Simulation summary

Boltzmann equation in the hybrid HSE06 predicts that MgAl2GeN4 (I-42m) (temperature: 300) has an average κ_L at 300 K (HSE06, BTE) of 92.92 W m-1 K-1, a κ_L along the lowest-κ direction at 300 K (HSE06, BTE) of 90.48 W m-1 K-1, a ratio of maximum to minimum directional lattice thermal conductivity at 300 K from the Boltzmann transport equation with HSE06 of 1.04, an average fractional linewidth Γ/ω at T = 300 K from the HSE06 phonon BTE of 0.26 % and an off-diagonal share of the lattice thermal conductivity at 300 K in an HSE06 BTE calculation of 0.24 %. Boltzmann equation in the hybrid HSE06 predicts that Cd3BeS4 (I-42m) (temperature: 300) has an average κ_L at 300 K (HSE06, BTE) of 7.40 W m-1 K-1, a κ_L along the lowest-κ direction at 300 K (HSE06, BTE) of 6.99 W m-1 K-1, a ratio of maximum to minimum directional lattice thermal conductivity at 300 K from the Boltzmann transport equation with HSE06 of 1.09, an average fractional linewidth Γ/ω at T = 300 K from the HSE06 phonon BTE of 1.22 % and an off-diagonal share of the lattice thermal conductivity at 300 K in an HSE06 BTE calculation of 1.22 %.